- orthorhombic Be$_{2}$NaKN$_{2}$ (Aea2): DFT (r2SCAN) density 2.27 g/cm^3, energy relative to competing phases 40 meV atom⁻¹, cohesion energy 3.87 eV/atom
- hexagonal ZnCu$_{2}$Na$_{2}$Te$_{3}$ (P6$_{3}$mc): DFT (r2SCAN) density 5.12 g/cm^3, energy relative to competing phases 34 meV atom⁻¹, cohesion energy 2.85 eV/atom
- monoclinic Mn$_{2}$O$_{3}$ (manganese sesquioxide) (C2/c): DFT (r2SCAN) density 5.14 g/cm^3, energy relative to competing phases 25 meV atom⁻¹, cohesion energy 5.04 eV/atom; vs lab value: Mn2O3 (Ia-3): cohesive energy 2267.9 kJ/mol (enthalpy of atomisation at 298 K); Mn2O3 (α, Ia-3): density 4.89 g/cm³ (298 K)
- Si2O3F2 (I-42d): DFT (r2SCAN) density 1.32 g/cm^3, energy relative to competing phases 26 meV atom⁻¹, cohesion energy 5.93 eV/atom